DFT results

Rb2Mg3GeP4 (space group C222) | r²SCAN+rVV10 | modulus of rigidity 19 GPa | Young's modulus 47 GPa